Computed values

Formula	Space group	Functional	Bulk modulus [GPa]
hexagonal NdPdSb	No. 194	DFT (r2SCAN)	90
tetragonal Ge2SiSe6	No. 122	r²SCAN+rVV10	25
hexagonal Sc10Ga3Sb3	No. 189	DFT (r2SCAN)	80
triclinic Ba16CdMn7I48	No. 2	r²SCAN+U+rVV10	21
monoclinic Zn2Sn2SbAs3	No. 5	r²SCAN+rVV10	60
monoclinic Ag2HgSnSe2S2	No. 5	r²SCAN+rVV10	42
Ag6ZnSn	Pmm2	DFT (r2SCAN)	95
hexagonal ordered W0.75Mo0.25Se2	No. 187	r²SCAN+rVV10	52